Calculated properties

crystal, case, method, remark, result
wurtzite GaN with Zn on 33.3% of the cation sites and Ta on 16.7% of the cation sites, "stress-free, one quasi-random Ga24Zn16Ta8N48 cell, uniform polarization reversal through the layered hexagonal structure", DFT (LDA), not checked against measurements, "polarization switching barrier 201.5 meV per formula unit; energy offset of the reversed-polarization state from the starting state, without dopant migration -6.6 meV per formula unit; P_s = ΔP/2 along the c axis 124.7 μC/cm2"
gas-phase reaction Zr(CH3)2Cp2 → Zr(CH2)Cp2 + CH4, -, transition-state theory on ωB97M(2)//PBE0-D3(BJ) with Lindemann falloff, the same calculation in ωB97M-V missed its lab check on main-group rates, base-10 logarithm of the reaction rate constant in s⁻¹ at 300 °C in N2 at 100 Pa -2.4
N on O's site in amorphous In-Ga oxide (In:Ga = 1:5), "at an O site originally bonded to Ga at 1.83 Å, Ga at 1.85 Å, In at 2.13 Å, Fermi level at the conduction band minimum, against ½N2 and ½O2", DD-PBE0, "a learned potential made the glass; not checked against measurements, and a related check on crystals missed; a single hole may be bound too weakly; one site in one model", formation energy in charge state 0 4.60 eV
otherwise clean mixed-dimer GaP(001)-(2×4) surface, "reaction C2H5* → H* + C2H4(g) (β-hydride elimination; the group's β H atom goes to a surface P atom that is bonded to its site) at the two atoms of one dimer (Ga-C2H5 and bare P), periodic surface cell, 2.36 nm²", RPBE//r2SCAN+rVV10, not checked against measurements, "E_a 1.15 eV; reverse activation energy from the adsorbed products 0.35 eV; overall barrier height, largest energy difference between any state and a later, higher one, counting desorption 1.15 eV"